Within hybrid DFT (HSE06), trigonal Zr3WSe4Te4 in P3m1 (remark: doubtful: it includes the strain energy of another functional's geometry) is found to have an enthalpy of formation of -0.84 eV/atom.

Within hybrid DFT (HSE06), hexagonal Zn2Pt3Sr in P6/mmm (remark: doubtful: it includes the strain energy of another functional's geometry) is found to have an enthalpy of formation of -0.84 eV/atom.

BaSc2O2 in I4/mmm was studied in hybrid DFT (HSE06), where its enthalpy of formation equals -2.37 eV/atom.

rhombohedral FeYO3 in R-3c was studied in DFT-PBEsol (remark: doubtful), where its enthalpy of formation equals -2.43 eV/atom.

chalcopyrite AlAgS2 was studied in PET-OMAD-S (machine-learned potential), where its enthalpy of formation equals -0.76 eV/atom.

Within DFT (LDA), trigonal AlGa2InSb4 in P3m1 is found to have an enthalpy of formation of -0.13 eV/atom.

Within rev-vdW-DF2, rhombohedral Hf3Se5Te in R3 is found to have an enthalpy of formation of -1.29 eV/atom.

Within hybrid DFT (HSE06), orthorhombic Al3Ga5As8 in Amm2 is found to have an enthalpy of formation of -0.52 eV/atom.

Within mBEEF, BaBS3 in P1 (remark: doubtful: it includes the strain energy of another functional's geometry) is found to have an enthalpy of formation of -1.28 eV/atom.

orthorhombic AlY2Si2 in Immm was studied in hybrid DFT (HSE06), where its enthalpy of formation equals -0.81 eV/atom.

Within PET-OMAD-S+D3(BJ) (machine-learned potential), tetragonal AlLiI4 in I-4 is found to have an enthalpy of formation of -1.15 eV/atom.

Within GAM, ScCuAu3Sn in R3m is found to have an enthalpy of formation of -0.17 eV/atom.

tetragonal SnPtIrSc in I-4m2 was studied in DFT (r2SCAN), where its enthalpy of formation equals -0.83 eV/atom.

WMoGe4 in C2/m was studied in r2SCAN-L (remark: doubtful: it includes the strain energy of another functional's geometry), where its enthalpy of formation equals 0.07 eV/atom.

Within DFT (LDA), ZrVC in C2/m (remark: doubtful: it includes the strain energy of another functional's geometry) is found to have an enthalpy of formation of -0.52 eV/atom.

Within mBEEF, tetragonal CoLaBN in P4/nmm (remark: doubtful: it includes the strain energy of another functional's geometry) is found to have an enthalpy of formation of -0.97 eV/atom.

Within MACE-MPA-0 (machine-learned potential), Zn2Si in P-3m1 (remark: doubtful: it relaxed to a cell whose proportions differ from the given one's by over 8%) is found to have an enthalpy of formation of 0.19 eV/atom.

Within DFT-PBEsol, monoclinic BiIr2SbP2 in P2_1 is found to have an enthalpy of formation of -0.50 eV/atom.

Within r2SCAN+rVV10, orthorhombic GaAuZr2 in Pmm2 (remark: doubtful: it includes the strain energy of another functional's geometry) is found to have an enthalpy of formation of -0.55 eV/atom.

Within mBEEF, orthorhombic Sn2MgS2Se in Immm is found to have an enthalpy of formation of -0.65 eV/atom.

cubic V6SiAs in Pm-3 was studied in r2SCAN-L, where its enthalpy of formation equals -0.45 eV/atom.

Within hybrid DFT (HSE06), orthorhombic WVZr in Imma (remark: doubtful: it includes the strain energy of another functional's geometry) is found to have an enthalpy of formation of -0.05 eV/atom.

Within BEEF-vdW, monoclinic HgZn4MgO6 in C2 is found to have an enthalpy of formation of -1.32 eV/atom.

Within PET-OMAD-S (machine-learned potential), tetragonal AlGa6ScN8 in P-42m is found to have an enthalpy of formation of -0.83 eV/atom.